Calculated properties

We ran CCSD(T)//ωB97X-D3(BJ) on the gas-phase dissociative ionization e⁻ + YCl3(SMe2) → YCl2(SMe2)⁺ + Cl + 2 e⁻ (remark: not checked against measurements) and found that its 0 K thermochemical limit for the reaction is 11.17 eV.
When the gas-phase dissociative ionization e⁻ + MgCl(NHtBu) → Mg(NHtBu)⁺ (rearranged) + Cl + 2 e⁻ is calculated with CCSD(T)//ωB97X-D3(BJ) (remark: not checked against measurements), the 0 K thermochemical limit for the reaction is 11.47 eV.
When the gas-phase dissociative ionization e⁻ + NbCl5(OMe2) → NbCl5 + Me2O⁺ + 2 e⁻ is calculated with ωB97M-V//ωB97X-D3(BJ) (remark: not checked against measurements), the 0 K thermochemical limit for the reaction is 10.53 eV.
We ran PBE0-D3(BJ)//ωB97X-D3(BJ) on the gas-phase ion-pair formation e⁻ + V(tBu)Cl3 → V(tBu)Cl2⁺ + Cl⁻ + e⁻ (remark: not checked against measurements) and found that its 0 K thermochemical limit for the reaction is 7.70 eV.
When the gas-phase dissociative ionization e⁻ + Co(C2Me2)(CO)2(NO) → Co(C2Me2)(CO)(NO)⁺ + CO + 2 e⁻ (C2Me2: 2-butyne) is calculated with r²SCAN-D4//ωB97X-D3(BJ) (remark: not checked against measurements), the 0 K thermochemical limit for the reaction is 8.65 eV.
We ran CCSD(T)//ωB97X-D3(BJ) on dissociative ionization of gaseous Fe(CO)3(N2) to Fe(CO)2(N2)⁺ + CO + 2e⁻ by electron impact (remark: not checked against measurements; a large triples correction; spin-contaminated) and found that its 0 K thermochemical limit for the reaction is 8.33 eV.
We ran CCSD(T)//ωB97X-D3(BJ) on the gas-phase dissociative ionization e⁻ + SbH2(NEt2) → SbH2⁺ + NEt2 + 2 e⁻ (remark: not checked against measurements) and found that its 0 K thermochemical limit for the reaction is 10.63 eV.
When the gas-phase ion-pair formation e⁻ + LaCp2H → LaCp2⁺ + H⁻ + e⁻ is calculated with r²SCAN-D4//ωB97X-D3(BJ) (remark: not checked against measurements), the 0 K thermochemical limit for the reaction is 6.80 eV.